## Ta4Nb5 [P-3m1], (10-10) surface, 12.0 Å film
r²SCAN+SOC results
calculated bandgap energy: 0.00 eV

## Fe2PtNi [I-4m2], (100) surface, 5.5 Å film
HSEsol results
calculated bandgap energy: 0.00 eV

## hexagonal Ti₄GaC₂Se (112̄0) [P6̄m2], 4.7 Å film
PBEsol results
calculated bandgap energy: 0.00 eV

## tetragonal BaPtGa intermetallic [P4/nmm]
HSE06 results
calculated bandgap energy: 0.00 eV

## ScZr2Ni2 [P4/mbm], (100) surface, 14.5 Å film
HSE06 results
calculated bandgap energy: 0.00 eV

## Cd2Zn4STe4Se [Cm]
revPBE0 results
calculated bandgap energy: 2.14 eV

## tetragonal lanthanum ruthenium iridium boride (LaRuIrB₂) [I4̄m2]
PBEsol+DMFT results
calculated bandgap energy: 0.00 eV

## orthorhombic MgScTa intermetallic [Fmm2]
LDA results
calculated bandgap energy: 0.00 eV

## Sr3Cd2P4 [C2/m]
r2SCAN results
calculated bandgap energy: 0.00 eV

## monoclinic Al₅NAs₄ (010) [Cm], 5.8 Å film
HSE06 results
calculated bandgap energy: 1.14 eV

## Ag5Cu, (010) film, about 8 Å thick ({11-20} on the underlying hexagonal axes), with Cd for the outermost Ag
BEEF-vdW results
calculated bandgap energy: 0.00 eV

## V4Pd3 [P6/mmm]
HISS+SOC results
calculated bandgap energy: 0.00 eV

## tetragonal ordered Sr₀.₅Ca₀.₅ZnCl₄ [I4̄]
HSEsol results
calculated bandgap energy: 5.89 eV

## chromium nitride (Cr₃N₂), (0001) thin film, about 7 Å thick, with C for the outermost N
HSE03 results
calculated bandgap energy: 0.00 eV

## Y2PdAg [P4/mmm], (110) surface, 5.0 Å film
HISS results
calculated bandgap energy: 0.00 eV

## Fe₆Co intermetallic, (112̄0) thin film, about 10 Å thick ({321} on the underlying cubic axes), with Al for the outermost Fe
PBEsol+DMFT results
calculated bandgap energy: 0.00 eV